DFT results

PBE0 predicts that O8 Sn1 Zr3 (I4̄2m) (remark: doubtful: it includes the strain energy of another functional's geometry) has a mixing enthalpy with respect to P42/nmc ZrO₂ and P42/nmc SnO₂ of -12.23 meV/atom.